First-principles data

NbHfCS (space group P$\bar{6}$m2, hexagonal), (11$\bar{2}$0) face, t$_{film}$ = 8.3 Å / PET-OMat-S (machine-learned potential) / specific surface energy 2.04 J m⁻²